Simulation summary

According to DFT (r2SCAN), PaVN3 (Pnma) has a volumetric mass density of 9.63 g/cm^3, an energy of cohesion of 6.60 eV per atom and a density of states at the Fermi energy of 0.286 per eV per atom. According to r²SCAN+rVV10, beryllium tin nitride (BeSn₂N₂) (P2₁, no. 4) has a mean atomic volume of 14.9 Å3/atom. At the DFT (r2SCAN) level, indium germanide (In₂Ge) (P6₃/mmc, no. 194) shows a formation energy of 0.14 eV per atom. At the DFT (r2SCAN) level, Mg3FeInN4 (P-42m) shows a max. atomic moment of 3.32 μB, a saturation magnetisation μ_0M_s of 0.00 T and an energy by which FM order is favored over the best competing order of -33 meV per magnetic atom. According to hybrid DFT (HSE06), SbNS2F6 (C2/m) has a computed Eg (direct) of 3.46 eV. At the DFT (r2SCAN) level, iron silicide (Fe₃Si₅) (P4̄n2, no. 118) shows a total magnetic moment per atom of 0.25 μB per atom. At the hybrid DFT (HSE06) level, magnesium manganese telluride (MgMn₂Te₃) (I4/mmm, no. 139) shows a computed Eg (direct) of 1.18 eV and a bandgap calculated with spin–orbit coupling (SOC) of 0.74 eV. At the r²SCAN+rVV10 level, ordered ZnSe₀.₅S₀.₅ (Pna2₁, no. 33) shows a volumetric mass density of 4.81 g/cm^3, a ΔE vs. competing phases of 8 meV atom⁻¹ and an energy of cohesion of 3.18 eV per atom. According to r²SCAN+U+rVV10, VSeF₂ (R3̄m, no. 166) has a volumetric mass density of 4.39 g/cm^3, a ΔE vs. competing phases of 172 meV atom⁻¹ and a density of states at the Fermi energy of 0.07 per eV per atom. According to DFT (r2SCAN), intermetallic NiPd₆Hg₅ (P4/mmm, no. 123) has a shear modulus G of 37 GPa and a Young's modulus of 101 GPa. At the rev-vdW-DF2 level, InGeTe (R3̄m, no. 166) shows a mean atomic volume of 31.7 Å3/atom. At the DFT (r2SCAN) level, strontium technetium oxide (Sr₃Tc₄O₁₂) (R3̄m, no. 166) shows a formation energy of -2.23 eV per atom. At the DFT (r2SCAN) level, manganese silicide (MnSi₂) (C2/m, no. 12) shows a bulk modulus B of 205 GPa. At the DFT (r2SCAN) level, the (210) surface of SrMnO2 (Pna21) shows an ionization potential of 2.45 eV. At the r²SCAN+rVV10 level, iridium vanadium oxide (Ir₂VO₇) (C2/c, no. 15) shows a mean atomic volume of 10.2 Å3/atom. According to r²SCAN+U, Ba₂La₄CuPtO₁₀ (Cmmm, no. 65) (remark: the magnetic order is undecided) has a max. atomic moment of 0.63 μB, a saturation magnetisation μ_0M_s of 0.04 T and an energy by which FM order is favored over the best competing order of 0.0 meV per magnetic atom. At the AFQMC on cohesion (with the RPA's size correction) level, CdO (Fm-3m) shows an AFQMC atomization energy per atom of 3.22 eV per atom and a relative correlation contribution to the cohesive energy of 54 %. Experiment gives it a cohesive energy of 3.2 eV per atom (rocksalt). According to DFT (r2SCAN), MgB₂O₄ (C2/c, no. 15) has a formation energy of -2.74 eV per atom. According to optB86b-vdW, Cu₃Te₄Cl₄ (Cmce, no. 64) has a total magnetic moment per atom of 0.00 μB per atom. At the r²SCAN+rVV10 level, the (100) surface of sodium magnesium scandium telluride (Na₂MgSc₂Te₅) (C2/m, no. 12) shows a surface energy of 0.40 J/m2. At the r²SCAN+U level, Li₂Mg₂Ni₂IrO₈ (Cmm2, no. 35) shows a mean atomic volume of 9.7 Å3/atom. According to hybrid DFT (HSE06), strontium scandium oxide (Sr₃Sc₂O₆) (R3̄c, no. 167) has a mean atomic volume of 14.2 Å3/atom. At the r²SCAN+U+rVV10 level, tin vanadium oxide (Sn₂VO₆) (P2₁, no. 4) shows a mean atomic volume of 11.2 Å3/atom. According to DFT (r2SCAN), the (110) surface of Mn2C (Pnnm) has a surface energy of 1.95 J/m2.